First-principles data

Crystal & Symmetry & Case & Theory & Remark & Result \\
\hline
Ta5WN6 & Cm & - & DFT (PBEsol) & - & density ρ 14.59 g/cm³; mean nearest-neighbor separation 2.068 Å; a-axis lattice constant 10.34 Å; cell length b 5.774 Å; unit-cell edge length c 5.163 Å; conventional unit cell angle β 120.0 deg \\
hexagonal ordered W0.5Mo0.5Co3 & P-6m2, No. 187 & applied [1-100]–[0001] shear of +5.4% & DFT (PBEsol) & - & electronic density of states near the Fermi level (within about 0.2 eV) 0.808 states/eV per atom; spin polarization around the Fermi energy -5.57 %; largest local spin magnetic moment μ_spin 0.299 μ_B; strain energy per atom 13.40 meV per atom; shearing stress 7.013 GPa \\
trigonal lithium chromium telluride (LiCrTe2) & P-3m1, No. 164 & - & DFT (PBEsol) & - & average volume per atom 22.2 Å3/atom \\
trigonal manganese zinc sulfide (MnZn4S5) & P3m1, No. 156 & applied [0001]–[1-100] shear of +3% & DFT (PBE) & - & mean nearest-neighbor separation 2.364 Å; minimum first-shell distance around S 2.357 Å; longest S bond length in the first coordination shell 2.410 Å \\
KNaNiF4 & Fmm2 & - & DFT (LDA) & - & net magnetization 0.00 μB per atom \\
Pb2BiVO6 & P4/mmm & - & rev-vdW-DF2 & not the ground state & net magnetization 0.10 μB per atom \\
tetragonal ordered InP0.5As0.5 & P-4m2, No. 115 & - & MACE-MPA-0 (machine-learned potential) & - & lowest ω_opt(Γ) (< 0 if imaginary) 65.14 cm^-1 \\
monoclinic NiPd3Ge2Si2 & Pm, No. 6 & - & MACE-MPA-0 (machine-learned potential) & - & average volume per atom 14.9 Å3/atom \\